HfO2 [Pca21], Ti on Hf's site | HSE06 (remark: the host may rearrange around Ti_Hf(+2)) | net spin moment at charge +2 2 μB
wurtzite GaN [P63mc], B on Ga's site next to S on N's site | HSE06 | net spin moment at charge +1 0 μB
theta-Al2O3 [C2/m], point defect V_Al | HSE06 | net spin moment at charge -1 2 μB | net spin moment at charge -2 1 μB
Si-I, (Se_Si–Ga_Si) defect complex | HSE06 | net spin moment at charge +1 0 μB | net spin moment at charge 0 1 μB
ZrHfO4 [Pc], (V_O–La_Hf) defect complex, ordered alloy structure | HSE06 | net spin moment at charge +2 1 μB | net spin moment at charge +1 0 μB | net spin moment at charge 0 1 μB | net spin moment at charge -1 0 μB | net spin moment at charge -2 1 μB | net spin moment at charge -3 0 μB
4H-SiC [P63mc], Be on Si's site next to N on C's site | HSE06 | net spin moment at charge 0 1 μB | net spin moment at charge -1 0 μB